With HSE06, we obtain for GdNaS2 in R-3m a largest single-site spin moment (m_max) of 6.862 μB.
Calculations on BeNa2GeS4 in I-4 (on the lattice of BeAg2GeS4) with PBEsol yield a threshold energy for strong absorption (10 per micrometer) of 3.467 eV, a reflectance at 589 nm of 18.17 %, a real part of the complex refractive index at 589 nm of 2.486, a k (589 nm) of 0.000, a real part of the complex refractive index at 193 nm of 2.493 and a k (193 nm) of 1.321.